Simulation summary

crystal	symmetry	method	relative energy E_rel (reference: I4/m ordering) [meV/atom]
Sr2HfSnO6	P4/mbm	DFT-r2SCAN	7.280